First-principles data

A (010) slab of CdMgTe3Zn (thickness ≈ 9 Å, indices referred to the ordered cell, S substituted for the outermost Te) was studied in hybrid DFT (HSE06), where its ionization energy equals 6.06 eV.

Within hybrid DFT (HSE06), a P_O center (site 1 of 3) in Mg5O6Zn (space group #115) (1-in-12 replacement) is found to have a theoretical largest energy gap near the Fermi level of 1.564 eV, a theoretical ε(lowest unoccupied) − ε(highest occupied) of 1.564 eV, a net spin magnetic moment per cell of 1 μB and a maximum local spin moment of 0.340 μB.

The (100) surface of ZrMnPt2 (space group I-4m2) (5.9 Å film) was studied in hybrid DFT (HSE06), where its theoretical band gap Eg equals 0.00 eV.

The (110) surface of BaScAuTe3 (space group Cmcm) (12.5 Å film) was studied in HSEsol (remark: doubtful: the cells may differ in a second way, such as a distortion that only some of them made, so their differences needn't come from the stated change), where its theoretical band gap Eg equals 1.51 eV.

Within HISS, the Ba4Bi2O(100) surface (space group #107) (film thickness 5.2 Å) is found to have an ionization energy of 2.46 eV.

Within DFT (r2SCAN), Sc substituting for W in scheelite SrWO4 (space group I41/a) (1 in 10) is found to have a theoretical largest energy gap near the Fermi level of 2.897 eV and a theoretical ε(lowest unoccupied) − ε(highest occupied) of 1.166 eV.

Within hybrid DFT (HSE06), the F6Mn2Sr(010) surface (space group #12) (film thickness 4.1 Å) (remark: not the ground state) is found to have a CBM depth below vacuum of 2.11 eV.

Within DFT (PBEsol), a neutral O vacancy (3-fold site) in SrAlVO5 (space group C2/c) (32-atom cell) (remark: doubtful) is found to have a theoretical largest energy gap near the Fermi level of 2.621 eV.

Within vdW-DF3-opt1, the C4Ti2V3(001) surface (space group #12) (film thickness 6.3 Å) is found to have a WF of 3.36 eV.

Within hybrid DFT (HSE06), the B4Zr3(010) surface (space group #71) (film thickness 8.8 Å) is found to have a WF of 4.12 eV.

Within DFT (r2SCAN), Br3Cl3PtRa (space group #8) is found to have a harmonic average of the effective mass of holes over crystal directions of 1.573 m0 and an alloy formation enthalpy from the R-3m parent compounds RaPtCl6 and RaPtBr6 of 8.495 meV/atom.

A V_Ca^0 center in Ca2HgI4 (space group #166) (28-atom supercell, referenced to the pure elements) was studied in MACE-MPA-0 (machine-learned potential) (remark: doubtful: it includes the strain energy of another functional's geometry), where its formation energy E_f equals 4.88 eV.

The (101) surface of CoNi4Si10 (space group I4/m) (9.1 Å film) was studied in hybrid DFT (HSE06) (remark: doubtful: it includes the strain energy of another functional's geometry), where its surface energy γ equals 1.66 J/m2.

Within PET-OMat-S (machine-learned potential), Hf3In2Mg2Zr (space group #69) is found to have a GH of 44.36 GPa, an E_VRH of 113.8 GPa, a frequency of the highest optical mode at Γ in the computed cell of 268.7 cm-1, an alloy formation enthalpy from the P4/mmm parent compounds MgZr2In and MgHf2In of -1.100 meV/atom, a Poisson's ratio (Hill) of 0.283 and a longitudinal acoustic velocity (polycrystalline average) of 4.098 km/s.

An ultrathin sheet of ClCoF (space group #11) (N = 2 layers) was studied in LDA+U, where its net spin moment equals 1.00 Bohr magnetons per atom.

Within DFT (r2SCAN), the (101) surface of La3V2N6 (space group I4/mmm) (3.8 Å film) is found to have a surface energy γ of 1.24 J/m2.

Ag3KS2Se2Zr (space group #35) was studied in hybrid DFT (HSE06), where its alloy formation enthalpy from the P-43m parent compounds KAg3ZrSe4 and KAg3ZrS4 equals -3.55 meV/atom.

Within DFT (r2SCAN), the (0001) surface of Cu2HfP2 (space group P-3m1) (12.1 Å film) is found to have a surface energy γ of 0.69 J/m2.

Within rVV10, Sb substituting for Se (site 2 of 3) in TiMo3S5Se3 (space group Cm) (1 in 6) is found to have an energy of substitution of 1.76 eV.

Within r2SCAN+rVV10, a S_O center (next to 3 Cr and 2 Mg) in Cr2MgO4 (space group #63) (1-in-24 replacement) (remark: not the ground state) is found to have a net spin magnetic moment per cell of 36 μB and a maximum local spin moment of 2.573 μB.

In experiments on the (110) surface of InP (F-43m), the ionisation energy is 5.69 eV (zincblende, (110) face, 300 K, photoemission). Within DFT (LDA), the (110) surface of zinc-blende InP (space group F-43m) (18.7 Å film) is found to have an ionization energy of 5.32 eV.

A V_Th^0 center in AlPtTh (space group #157) (cell size N_atoms = 54) was studied in DFT (r2SCAN), where its mean outward NN displacement Δr around the defect equals -0.016 Å and its maximum host-atom displacement equals 0.119 Å.

Within DFT (PBEsol), the CoTa8(110) surface (space group #139) (film thickness 13.5 Å) is found to have a WF of 4.88 eV.

A Br_Se center (4-fold site) in AlSe8W4 (space group #216) (1-in-16 replacement) was studied in DFT (LDA) (remark: doubtful: it includes the strain energy of another functional's geometry), where its energy of substitution equals 0.09 eV.